formula & space group & method & remark & result \\
\hline
YFe$_{4}$In & F$\bar{4}$3m, no. 216 & r2SCAN & - & magnetization 1.21 T; DOS spin polarization at E$_{F}$ -17 % \\
La2TiRh3Ge4 & P-4m2 & r2SCAN & - & number of 5d electrons per lanthanum atom in filled states 2.1; occupied La 5d band centre relative to E$_{F}$ -2.55 eV; number of 4f electrons per lanthanum atom in filled states 0.2; occupied La 4f band centre relative to E$_{F}$ -1.61 eV; number of 3d electrons per titanium atom in filled states 2.8; occupied Ti 3d band centre relative to E$_{F}$ -1.55 eV \\
Ca$_{2}$Pd$_{4}$AgSn$_{3}$ & P$\bar{4}$m2, no. 115 & r2SCAN & - & average QTAIM atomic volume of Ca 15.0 Å3; average QTAIM atomic volume of Pd 23.7 Å3; average QTAIM atomic volume of Ag 20.9 Å3; average QTAIM atomic volume of Sn 23.9 Å3 \\
TlBa$_{2}$FeO$_{5}$ & Cmc2$_{1}$, no. 36 & r²SCAN+U & - & DOS effective mass m$_{d}$* of the conduction band 0.48 m_e; effective density of states in the conduction band at 300 K 8.2e+18 cm⁻³; gap to the next-higher conduction band in the same spin channel 0.65 eV; hole mass 14 m_e; valence band DOS mass 19 m_e; effective density of states for holes at T = 300 K 2.1e+21 cm⁻³ \\
C$_{15}$H$_{13}$N$_{5}$O$_{2}$ & Pc, no. 7 & r²SCAN+rVV10 & - & minimum hydrogen–oxygen bond distance d$_{min}$ 0.99 Å; minimum hydrogen–nitrogen bond distance d$_{min}$ 1.04 Å; minimum carbon–hydrogen bond distance d$_{min}$ 1.08 Å; minimum carbon–oxygen bond distance d$_{min}$ 1.23 Å; minimum carbon–nitrogen bond distance d$_{min}$ 1.29 Å; closest N–N contact distance 1.30 Å \\
BaAl$_{2}$As$_{2}$ & P2$_{1}$/c, no. 14 & r²SCAN+rVV10 & - & number of 5p electrons per barium atom in filled states 6.0; barycentre of the filled part of the Ba 5p band referenced to the valence band edge E$_{v}$ -13.61 eV; number of 3p electrons per aluminum atom in filled states 1.9; number of 4s electrons per arsenic atom in filled states 1.6; barycentre of the filled part of the As 4s band referenced to the valence band edge E$_{v}$ -10.43 eV; number of 4p electrons per arsenic atom in filled states 4.2 \\
BiGaTeO$_{6}$ & P$\bar{3}$1c, no. 163 & r2SCAN & - & DOS effective mass m$_{d}$* of the conduction band 0.49 m_e; effective density of states in the conduction band at 300 K 8.6e+18 cm⁻³; spacing of the two lowest CBs 0.99 eV; hole mass 0.67 m_e; valence band DOS mass 1.0 m_e; effective density of states for holes at T = 300 K 2.7e+19 cm⁻³ \\
BiCu$_{2}$Te$_{3}$ & Cc, no. 9 & r²SCAN+rVV10 & - & number of 6s electrons per bismuth atom in filled states 1.9; occupied Bi 6s band centre relative to E$_{F}$ -11.15 eV; number of 6p electrons per bismuth atom in filled states 2.7; number of 3d electrons per copper atom in filled states 9.8; occupied Cu 3d band centre relative to E$_{F}$ -2.61 eV; number of 5s electrons per tellurium atom in filled states 1.8 \\
Cs$_{2}$LiF$_{3}$ & C2/m, no. 12 & HSE06 & - & calculated min. direct gap 8.09 eV; calculated band gap with SOC 8.01 eV \\
Ca$_{2}$NiCu$_{3}$ & P6$_{3}$/mmc, no. 194 & r2SCAN & - & closest Cu–Cu contact distance 2.51 Å; minimum nickel–copper bond distance d$_{min}$ 2.59 Å; minimum calcium–nickel bond distance d$_{min}$ 3.03 Å \\
ordered YTe$_{0.25}$Se$_{0.5}$S$_{0.25}$ & P2/m, no. 10 & r2SCAN & - & 46 component of the elastic stiffness tensor in Voigt notation 28.6 GPa \\
K$_{2}$Nb$_{3}$Br$_{9}$ & C2/m, no. 12 & r²SCAN+rVV10 & elastically unstable & 46 component of the elastic stiffness tensor in Voigt notation -0.8 GPa \\
VRuRhAl & F-43m & r2SCAN & - & wavelength of the dip in R(λ) 430 nm; reflectivity at the dip 53 % \\
Sr2Pt5Ga4 & Fmmm & r2SCAN & - & optical reflectivity R at 450 nm 49 %; optical reflectivity R at 550 nm 59 %; optical reflectivity R at 633 nm 61 %; optical reflectivity R at 650 nm 62 % \\
ordered Sr$_{0.875}$Ca$_{0.125}$ & Fm$\bar{3}$m, no. 225 & r2SCAN & - & optical reflectivity R at 450 nm 57 %; optical reflectivity R at 550 nm 74 %; optical reflectivity R at 633 nm 73 %; optical reflectivity R at 650 nm 72 % \\
Co$_{3}$Ni$_{7}$ & C2/m, no. 12 & r2SCAN & - & net spin moment 1.08 Bohr magnetons per atom \\